In₂Ga₂SbP₃ [Cmm2] by WC → enthalpy of mixing ΔH_mix from the P4̄3m end members In₄SbP₃ and Ga₄SbP₃ 17.24 meV atom⁻¹